With r2SCAN+U, we obtain for MoYO₃ (space group No. 62) a shear modulus G of 71 GPa and a Young's modulus (Y) of 190 GPa.